Calculated properties

formula	space group	method	remark	energy of mixing from BaO and BaTe in the Fm-3m structure [meV/atom]
Ba₂TeO	P4/mmm	SCAN	doubtful: it includes the strain energy of another functional's geometry	565.7